First-principles data

Al$_2$CoIr$_2$FeZr$_2$ (space group P$\bar{4}$m2), +1% uniaxial strain along [001] by hybrid DFT (HSE06) => computed band gap E$_g$ 0.00 eV
BeLi$_2$SiTe$_4$ (space group C2) by HSE12s => computed band gap E$_g$ 2.06 eV
SnAu$_3$Mg$_4$ (space group R$\bar{3}$m), on the lattice of Mg4Au3Ga by hybrid DFT (HSE06) => computed band gap E$_g$ 0.00 eV
YLu2Au3 (space group P4/mmm) by mBEEF => computed band gap E$_g$ 0.00 eV
CoCu2AuIn2 (space group P-4m2) by DFT (LDA) => computed band gap E$_g$ 0.00 eV
TlI-type SnS by LDA (VWN) => computed band gap E$_g$ 0.26 eV [lab value: SnS (phase not stated): band gap 1.1 eV (indirect, bulk)]
Te2SbAsCl2 (space group Cm, No. 8) by OFR2 => computed band gap E$_g$ 0.78 eV
HgAu$_2$SiS$_3$Se (space group Cm) by M11 (remark: doubtful) => computed band gap E$_g$ 5.45 eV
Al$_4$In$_2$N$_3$As$_3$ (space group P3m1), on the lattice of Ga2Al4N3As3 by hybrid DFT (HSE06) => computed band gap E$_g$ 0.00 eV
C$_4$N$_5$S$_3$ (space group P$\bar{1}$), -1% uniaxial strain along [010] by HSE12 => computed band gap E$_g$ 0.00 eV
GaAl$_5$Sb$_5$As (space group P1) by TASK => computed band gap E$_g$ 1.77 eV
CS$_2$ (space group Pbcn), at 1 GPa by optB88-vdW => computed band gap E$_g$ 2.19 eV
BiSc$_2$LiO$_6$ (space group R3), R3 order with 12% unlike pairs by hybrid DFT (HSE06) => computed band gap E$_g$ 1.64 eV
Ti$_3$B$_2$O (space group C2/m) by r2SCAN-L => computed band gap E$_g$ 0.00 eV
C8H6N2O2Te4 (space group P-1), -2% biaxial strain in the (010) plane by HSEsol => computed band gap E$_g$ 0.00 eV
Ni$_2$ZrSi$_2$ (space group I4/mmm), +1% biaxial strain in the (100) plane by DFT (PBEsol) => computed band gap E$_g$ 0.00 eV